DFT results

[harmonic transition-state theory on optB88-vdW//rev-vdW-DF2] reaction Rh(C2H4)2(Cp)* → Rh(cyclo[CCHCHCHCH])(C2H4)2* + H* on Rh(211) precovered with 7.3 CO per nm², slab area 1.78 × 10⁻¹⁴ cm² per cell (remark: the same calculation in rev-vdW-DF2 missed its lab check on clean surfaces' barriers; may be too fast, as any rise to the separated fragments isn't counted): log10 of the reactive sticking probability at 300 °C, assuming no blocking by the layer = 0.0
[harmonic transition-state theory on RPBE//rev-vdW-DF2] reaction N2H4* → 2 NH2* on Ru(0001) precovered with 1.3 dmpd per nm², 1.59 nm² cell, dmpd: 2,4-dimethylpentadienyl (remark: any barrier to entering the layer is left out): log10 of the reactive sticking probability at 300 °C, assuming no blocking by the layer = -2.3
[harmonic transition-state theory on rev-vdW-DF2] reaction Ir(EtCp)(chd)* → Ir(EtCp)* + chd* on Ir(111) precovered with 5.6 NH per nm², 1.61 nm² cell, chd: 1,3-cyclohexadiene (remark: this method missed its lab check on clean surfaces' barriers; the surface itself rearranges; counts from the reactant's rearranged layer; the top may be too high, as its layer is in a higher form than the reactant's; the search may have missed a lower arrangement of the layer; DFT didn't follow the whole path; may be too fast, as any rise to the separated fragments isn't counted): log10 of the reactive sticking probability at 300 °C, assuming no blocking by the layer = -17.5
[harmonic transition-state theory on rev-vdW-DF2] reaction Mo(C6H6)2* → Mo(cyclo[CCHCHCHCHCH])(C6H6)* + H* on Mo(321) precovered with 1.2 C6H6 per nm², slab area 1.67 × 10⁻¹⁴ cm² per cell (remark: this method missed its lab check on clean surfaces' barriers; DFT didn't follow the whole path; may be too fast, as any rise to the separated fragments isn't counted): log10 of the reactive sticking probability at 300 °C, assuming no blocking by the layer = 0.0